Calculated properties

| Compound | System | Theory | Remark | Result |
|---|---|---|---|---|
| H$_2$O on F-terminated monoclinic HfO$_2$(-111), 18.3 F per nm² | intact molecule, surface coverage 0.76 nm^-2 | ωB97M-V//r2SCAN+rVV10 | not checked against measurements; the surface is metastable, as it has a lower form; a bond of the surface opens | adsorption energy (negative if bound) -1.15 eV |
| acac* + H$_2$O* → Hacac* + OH* on Rh(211) | Hacac: acetylacetone (enol), acac: acetylacetonate | harmonic transition-state theory on rev-vdW-DF2 | this method missed its lab check on barriers | log10 of the forward rate constant in s⁻¹ (200 °C, per site at unit coverages) 9.8; log10 of the forward rate constant in s⁻¹ (300 °C, per site at unit coverages) 10.1; log10 of the forward rate constant in s⁻¹ (400 °C, per site at unit coverages) 10.3; log10 of the backward rate constant in s⁻¹ (300 °C, per site at unit coverages) 9.9 |
| bare Cu(111) | HfI4 adsorbed on a full inhibitor layer of ethanol (bound by EtOH → C2H5O* + ½ H2; 4.7 per nm²), 1.48 nm² cell | optB88-vdW//r2SCAN+rVV10 | not checked against measurements | molecular adsorption energy (negative if bound) -0.62 eV |
| a-SiCN:H with 39 at.% H (modeled as Si$_{36}$N$_{22}$C$_{28}$H$_{54}$) | one CH4 molecule, guest stationary in the most stable position of one cell, its centre 2.33 Å from the nearest atom of the empty glass, nearest guest–host pair H–H at 2.15 Å | r2SCAN+rVV10 | the glass is a bond-switching model | Bader charge of the molecule -0.02 e; longest bond length in the molecule 1.092 Å; largest displacement of an atom of the glass 0.17 Å; strain energy of the glass 0.02 eV |
| bare W(110) slab | C atom (in C8H23HfN4; bonded to 2 H and N, and to 3 W of the surface) of reacted Hf(NMe2)4 (split into C8H23HfN4 (on W) and H (on W)), adsorbate coverage of 0.88 per nm² | r2SCAN ΔSCF on r2SCAN+rVV10 geometries | not checked against measurements; other products may be lower | core-level C 1s binding-energy shift (relative to C bonded to 3 H and N in gaseous Hf(NMe2)4, after adding the adsorbate-free surface's work function) -0.48 eV; initial-state part of the C 1s shift (relative to C bonded to 3 H and N in gaseous Hf(NMe2)4, after adding the adsorbate-free surface's work function) 2.81 eV; final-state (screening) part of the C 1s shift (relative to C bonded to 3 H and N in gaseous Hf(NMe2)4, after adding the adsorbate-free surface's work function) -3.29 eV |
| zinc- and germanium-codoped wurtzite GaN, with 16.7% and 16.7% of cation sites occupied, respectively | 0 GPa, Ga$_{32}$Zn$_8$Ge$_8$N$_{48}$ quasirandom supercell, single configuration | DFT-HSE06 | not checked against measurements | longitudinal sound speed along c at open circuit 7.93 km/s |
| gas-phase dissociative electron attachment e⁻ + GaCp → Ga⁻ + Cp | - | B2GP-PLYP-D3(BJ)//ωB97X-D3(BJ) | not checked against measurements; an atom's spin-orbit lowering may be too small | thermochemical threshold energy at 0 K 3.56 eV |
| Σ51 (772)[1-10] symmetric tilt grain boundary in bcc Nb | - | DFT-r2SCAN | may depend on the cell's size | radius of the largest interstitial hole, to the nearest nucleus 2.18 Å |
| B$_2$H$_6$ on the 2×1 Si(100) surface, each dimer half NH$_2$- and half H-terminated, with the NH$_2$ ends all on one side of the row | intact molecule, surface coverage 0.85 nm^-2 | rev-vdW-DF2//r2SCAN+rVV10 | not checked against measurements | adsorption energy (negative if bound) -0.23 eV |
| bond cleavage in isolated PCl$_2$(NCO)⁻ giving PCl$_2$⁻ + NCO | - | ωB97M-V//ωB97X-D3(BJ) | not checked against measurements | dissociation energy at 0 K 3.35 eV |
| the aqueous reaction HCl + Zr(OH)3(OHf(OH)3) → HfCl(OH)3 + Zr(OH)4 | undissociated molecules at 1 mol/L in pure water, no explicit solvent | ωB97M-V/C-PCM//B3LYP-D4 | checked against only a few measurements | Gibbs energy of reaction at 25 °C -41.7 kJ/mol |
| gas-phase reaction GaMe2(NHtBu) → GaMe2 + NHtBu | - | r2SCAN-D4//PBE0-D3(BJ) | not checked against measurements | bond dissociation enthalpy at 298 K 339.0 kJ/mol |
| amorphous indium gallium zinc oxide with an atomic ratio of In:Ga:Zn = 2:2:1 | O atom (bonded to 2 In and 1 Ga at 1.97 to 2.21 Å), defect-free, melt-quenched sample 5 | HSE06 on r2SCAN geometries | such values missed their lab check; a learned potential made the glass | quadrupole coupling C_Q of ¹⁷O 1.38 MHz |
| GaF$_3$(01-12), fivefold site | ligand transfer F* + BCl3 → Cl* + BFCl2, which hands Cl to a top Ga atom (originally bonded to 5 F), lateral cell area of 2.01 nm² | RPBE//r2SCAN+rVV10 | not checked against measurements; the ligand ends on another atom | reaction energy (from the separated reactants to the separated products) -0.66 eV; desorption energy of the gaseous product -0.91 eV |
| pair of neutral As and Au atoms in vacuum | lowest electronic state found, relative to the separated-atom limit | scalar-relativistic ωB97M-V | not checked against measurements | interaction energy (0.8 Å apart) 550.1 eV; interaction energy (0.9 Å apart) 340.5 eV; interaction energy (1 Å apart) 213.3 eV; interaction energy (1.1 Å apart) 132.6 eV; interaction energy (1.2 Å apart) 82.39 eV; interaction energy (1.3 Å apart) 51.09 eV |
| B-site W substitutional in a freestanding hexagonal BN sheet | - | rev-vdW-DF2 | - | most stable charge with Fermi level in mid gap 0.00 e |